ZnSn$_3$O$_4$ (P4mm) / rev-vdW-DF2 / atomic volume: 18 Å^3/atom
2H-GaP / PBEsol / total energy per atom referenced to the zinc-blende (B3) structure: 8.20 meV/atom
ZrOS (F$\bar{4}$3m) / WC / harmonic mean of the directional hole effective masses: 0.579 mₑ
Pt3S4Se2 (P-3m1) / rVV10 / formation energy per atom: -0.4 eV/atom
ThCoGa4 (Cmcm), -4.5% uniaxial strain along [001] / AM05 (remark: doubtful: the k-mesh, or the interpolation on it, may be too coarse) / DOS near E$_F$ (about ±0.4 eV): 0.412 states/eV per atom
Ga$_2$SeS (P6$_3$mc), [1$\bar{1}$00] axis strained uniaxially by +2% / PBEsol+D3 (remark: doubtful) / conduction-band effective mass: 0.41 mₑ
CaF2-type CoSi$_2$ / PBE / DOS near E$_F$ (about ±0.2 eV): 0.354 states/eV per atom / mean Fermi velocity ⟨v$_F$⟩: 7.289 10⁵ m/s
Ti$_2$VCN$_2$ (C2/m), biaxial ε$_∥$ = -0.5%, (100) plane / LDA / atomic volume: 9 Å^3/atom
HfZrTi$_2$O$_8$ (C222), [010] axis strained uniaxially by -1% / PET-OMat-S (machine-learned potential) / atomic volume: 13 Å^3/atom
TiAsCl (P3m1) / GW (G0W0@PBE) / calculated E$_g$ (direct): 1.291 eV
TlCl (Fm$\bar{3}$m), under +0.75% shear between [110] and [001] / PBE / strain-induced change in total energy: 0.059 meV/atom / shear stress component: 0.031 GPa
CeNiSn (P6$_3$/mmc), P = 1.5 GPa / r2SCAN / unit-cell edge length a: 4.438 angstrom / lattice parameter c: 7.598 angstrom / mass density: 8.137 g/cm³ / average nearest-neighbor distance: 2.771 angstrom / d$_{min}$(Sn–first shell): 2.562 angstrom / longest Sn bond length in the first coordination shell: 2.562 angstrom